Simulation summary

AM05 predicts that a neutral zinc vacancy in wurtzite ZnO in P6_3mc, No. 186 (calculated in a cell of 36 atoms) (remark: doubtful: the moment doesn't fit the electron count, so bands are partly filled on this k-mesh) has a total spin moment per cell of 1.877 μ_B and a highest spin moment of any atom of 0.268 μ_B.